First-principles data

When the gas-phase ion-pair formation e⁻ + Si(nPr)Cl3 → Si(nPr)Cl2⁺ + Cl⁻ + e⁻ is calculated with ωB97M-V//ωB97X-D3(BJ) (remark: not checked against measurements), the thermochemical threshold energy at 0 K is 8.17 eV.

When the gas-phase dissociative ionization e⁻ + TaF5(thf) → TaF4(thf) + F⁺ + 2 e⁻ (thf: tetrahydrofuran) is calculated with ωB97M-V//ωB97X-D3(BJ) (remark: not checked against measurements), the thermochemical threshold energy at 0 K is 23.75 eV.

When the gas-phase dissociative ionization e⁻ + IrI → Ir⁺ + I + 2 e⁻ is calculated with CCSD(T)//ωB97X-D3(BJ) (remark: not checked against measurements; includes a large, rough spin-orbit shift; a ground state's spin is unsure), the thermochemical threshold energy at 0 K is 11.23 eV.

When the MoCl4(SH) + Cl⁺ + 2e⁻ channel in the electron ionization of gas-phase MoCl5(SH) is calculated with r²SCAN-D4//ωB97X-D3(BJ) (remark: not checked against measurements), the thermochemical threshold energy at 0 K is 14.37 eV.

When the gas-phase DEA reaction OsH2 + e⁻ → OsH⁻ + H is calculated with PBE0-D3(BJ)//ωB97X-D3(BJ) (remark: not checked against measurements; a ground state's spin is unsure), the thermochemical threshold energy at 0 K is 1.94 eV.

When the gas-phase dissociative ionization e⁻ + AlMe2(SiH3) → AlMe(SiH3)⁺ + CH3 + 2 e⁻ is calculated with B2GP-PLYP-D3(BJ)//ωB97X-D3(BJ) (remark: not checked against measurements), the thermochemical threshold energy at 0 K is 9.50 eV.

We ran ωB97M-V//ωB97X-D3(BJ) on the gas-phase ion-pair formation e⁻ + WCl5(OEt) → WCl4(OEt)⁺ + Cl⁻ + e⁻ (remark: not checked against measurements) and found that its thermochemical threshold energy at 0 K is 6.63 eV.

When the gas-phase dissociative electron attachment e⁻ + TiCl(OEt) → TiCl⁻ + OEt is calculated with PBE0-D3(BJ)//ωB97X-D3(BJ) (remark: not checked against measurements; a structure keeps a stray imaginary mode), the thermochemical threshold energy at 0 K is 3.63 eV.